Computed values

α-cristobalite SiO2(101) with 4.9 single silanols per nm², reaction OH* + AcOH → OAc* + H2O (surface group's replacement), 1.63 nm² cell / r2SCAN+rVV10 (remark: so low a frequency is only rough) / lower limit on ν<sub>i</sub> of the TS imaginary mode: 98 cm^-1
fluorinated (111) surface of bixbyite In<sub>2</sub>O<sub>3</sub> (10.1 F per nm²), etch step *InF3 + *O + HF(g) + H2O(g) → *InF3-F + *O-H + H2O(g) (HF splitting its H-F bond over InF3 and O, with H2O as the proton's relay), at a site with one In that starts bonded to O at 2.09, O at 2.17, O at 2.29, F at 2.11, F at 2.16 and F at 2.24 Å, 1.78 nm² cell / r2SCAN+rVV10 (remark: the surface has many forms, and lower ones may exist; so low a frequency is only rough) / lower limit on the imaginary-mode frequency ν<sub>i</sub> at the saddle point: 150 cm^-1